Computed values

perovskite-type CaTiO₃ co-doped on the Ti sublattice with 1 Mg and 1 W per 8 formula units, most stable configuration found, fully relaxed, P1 symmetry, pseudocubic a ≤ b ≤ c
functional: LDA
remark: not checked against measurements
cell parameter a: 3.769 Å
lattice parameter b: 3.787 Å
lattice parameter c: 3.790 Å
V/Z: 54.09 Å3
mean angle subtended at a shared anion by adjacent octahedral cations: 152.1 degrees
maximum deviation of the cell angles from 90°: 1.4 degrees

clean Ge(111) 2×2 surface with Ge adatoms, reaction SbH3(g) → SbH2* + H* (dissociative adsorption; SbH2 goes to the Ge adatom and H to the Ge rest atom) at an adatom and the nearest rest atom (bare Ge and bare Ge), 1.66 nm² surface cell
functional: HSE06-D3(BJ)//r2SCAN+rVV10
remark: r2SCAN+rVV10 missed its lab check on barriers; a barrierless path may exist; a lower path may exist
Ea (relative to the adsorbed state): 0.34 eV
apparent activation energy (TS relative to the separated reactants): -0.16 eV
reverse activation barrier Ea(rev): 1.33 eV
overall energy barrier (largest rise from any state to a later one): 0.34 eV

interstitial O near the interface of amorphous Al2O3 on amorphous SiO2, 2.6 Å into the amorphous Al2O3 from interface 1, bonded to 1 Al + 1 Si at charge +1, bonded to 1 Al + 1 Si at charge -2
functional: TASK
remark: one site in one model; the glass itself may hold the carrier; includes a wider rearrangement of the stack; the defect moves or rebonds away from this site; not converged with the cell's size; an unsure charge correction; its depth differs with its charge; the same calculation in HSE06 missed its lab check
trap energy ET − EV for the -1/-2 transition, with respect to the a-Al₂O₃ valence band: 0.11 eV

hydroxylated m-HfO₂(1̄11) surface, 2.3 terminal OH groups and 2.3 bridging OH groups per nm², ordered monolayer of the aminosilane C22H49NSi (O-H* + R-SiMe2(NMe2) → O-SiMe2R* + HNMe2, R = octadecyl), molecular coverage 2.29 nm⁻², 1 per periodic cell
functional: optB88-vdW on rev-vdW-DF2 geometries
remark: this kind of calculation missed its lab check; such changes were mostly too negative
change in work function after coating, taken as the vacuum-level step with band bending neglected: -0.37 eV

(2×2)-O/Ru(0001) (0.25 ML, hcp hollow), C atom (bonded to 3 H and C; 2.9 Å above the adsorbate-free surface's top heavy atom; one of 2 alike) of intact adsorbed SiH2(NEt2)2, areal coverage of 0.57 per square nanometer
functional: PBEsol ΔSCF on r2SCAN+rVV10 geometries
remark: not checked against measurements; partly dissociated, with a bond stretched by over 18%; at best metastable, as a reacted form is lower; a bond of the surface opens
core-level C 1s binding-energy shift (relative to C bonded to 3 H and C in gaseous SiH2(NEt2)2, after adding the adsorbate-free surface's work function): 0.08 eV

AlSb (aluminum antimonide) [F4̄3m], stretched along [100], otherwise unconstrained
functional: r²SCAN
lateral strain ε_lat parallel to [010] at 15% axial extension: -3.6 %
lateral strain ε_lat parallel to [010] at 17.5% axial extension: -3.9 %
lateral strain ε_lat parallel to [010] at 20% axial extension: -4.2 %
lateral strain ε_lat parallel to [010] at 22.5% axial extension: -4.5 %
lateral strain ε_lat parallel to [010] at 25% axial extension: -4.8 %
lateral strain ε_lat parallel to [010] at 27.5% axial extension: -5.1 %

TiSi₂ (titanium silicide) [Cmcm], interstitial Ga diffusion, b > c > a
functional: r²SCAN
magnetic moment of the gallium atom in the minimum-energy configuration: 0 μ_B
relaxation volume in the lowest-energy state: 22.6 Å3
shortest Ga-Si distance in the lowest-energy state: 2.33 Å
shortest Ga-Ti distance in the lowest-energy state: 2.54 Å

amorphous Ga-Zn oxide (Ga:Zn = 5:1), O atom (bonded to 3 Ga; 3.01 Å from the defect) at an O vacancy (charge 0; the missing O was bonded to 3 Ga; nearest metals Ga at 1.5 Å, Ga at 1.7 Å, Ga at 2.4 Å, Ga at 3.1 Å and Ga at 3.4 Å)
functional: HSE06 on r2SCAN geometries
remark: such values missed their lab check; a learned potential made the glass
oxygen-17 quadrupolar coupling C_Q: 5.60 MHz

low-cristobalite SiO₂(101) with 4.9 single silanol groups per square nanometre, reaction O-InEt2* + O3 → O-InEt(OOOEt)* (oxidant's insertion; following O-H* + InEt3 → O-InEt2* + C2H6; the grafted In is bonded to one O and one OH of the surface), 1.63 nm² surface cell
functional: r2SCAN+rVV10
remark: an electron probably moves on adsorption; the surface has already gained unpaired spins
change in zero-point energy on adsorption, before reaction: -0.04 eV

(0001) face of beta-Si₃N₄ carrying 6.0 NH₂ and 6.0 NH groups per square nanometer, etch step (*N)2(*NH)Sn(NH2) + HF(g) + H2O(g) → (*N)2(*NH)SnF + H2O(g) + NH3(g) (HF replacing NH2, with H2O as the proton's relay; Sn in place of the reacting Si atom), 1.50 nm² surface cell
functional: transition-state theory on r2SCAN+rVV10
remark: this method missed its lab check on barriers; a proton is already shared or passed in the adsorbed state; the products lie above the transition state
log10 of the elementary-step rate constant in s⁻¹ from the adsorbed state at T = 25 °C: 7.0
log10 of the elementary-step rate constant in s⁻¹ from the adsorbed state at T = 250 °C: 9.4
log10 of the elementary-step rate constant in s⁻¹ from the adsorbed state at T = 600 °C: 10.6

Ni [Fm3̄m], Br interstitial (Brᵢ), ferromagnetic state, another low-lying configuration, 7-fold Ni-coordinated Br, offset by 1.52 Å from the nearest ideal Ni position
functional: r2SCAN on rescaled RPBE geometries
remark: not checked against measurements; the small cell strains the interstitial, raising its energy; this functional tends to overestimate metals' moments
energy relative to the lowest-energy RPBE site, with Br beside 6 Ni neighbors and host Ni displaced from lattice sites, ZPE excluded: 0.16 eV

polar orthorhombic (Pca21) HfO₂ with La on 6.25% of the cation sites and Ta on 6.25% of the cation sites, biaxially strained (+2%) (001) film, single Hf₂₈La₂Ta₂O₆₄ SQS, coherent polarization reversal through the tetragonal structure
functional: PBEsol
remark: not checked against measurements; the tetragonal structure is no minimum here, so the path may pass by others
relative energy of the reversed state (initial state = 0, dopants not redistributed): -5.9 meV per formula unit
ferroelectric polarization Ps along c, half of the total reversal 2P_s: 44.0 μC cm⁻²

clean GaP(110) surface, reaction NH3(g) → NH2* + H* (dissociative adsorption; NH2 goes to the Ga atom and H to the P atom) at two bonded surface atoms (bare Ga and bare P), 1.25 nm² supercell
functional: r2SCAN+rVV10
d(N–Ga) of the new bond in the product: 1.86 Å
d(H–P) of the new bond in the product: 1.42 Å

HfZrO₄ (hafnium zirconium oxide) [Pc], Sc-W pair (Sc_{Hf}–W_{Hf}), polar orthorhombic phase, Hf and Zr in alternate (001) planes, charge 0, spin 1/2, about C1 symmetry, nucleus: Zr with 7 O at 2.03 to 2.25 Å, 3.47 Å from the atom with the most spin
functional: HSE06
remark: not checked against measurements
e²qQ/h (⁹¹Zr): 21.6 MHz
electric field gradient asymmetry parameter: 0.82

Si, Sn-Cr pair (Sn_{Si}–Crᵢ), charge +1, spin 5/2, about C2v symmetry, nucleus: Si with 4 Si at 2.34 to 2.36 Å, 4.54 Å from the atom with the most spin, mean of 4 alike
functional: DD-PBE0 on HSE06 geometries
remark: the isotropic part lacks core polarization
²⁹Si Fermi contact term: -3.05 MHz
b(²⁹Si) (A∥ = a + 2b): -0.22 MHz

GaSb [F-43m], O on Sb's site at the Sb core of the 30° Shockley partial, Burgers vector 1/6⟨112⟩, line along ⟨110⟩, glide plane (111), core structure: glide set, with its core atoms paired along the line, one defect per 17.3 Å of line
functional: r²SCAN
distance between oxygen and its closest atom in the bulk, charge -1: 1.96 Å
q_Löwdin(O), bulk, defect charge -1: -0.68 e